First-principles data

formula & symmetry & case & method & computed smallest direct gap [eV] & energy relative to the unstrained cell [meV/atom] & mean in-plane stress, positive in tension [GPa] \\
\hline
InGa3AlN5 & R3m & -1.6% biaxial strain in the (0001) plane & HSE & 1.935 & 8.154 & -7.000 \\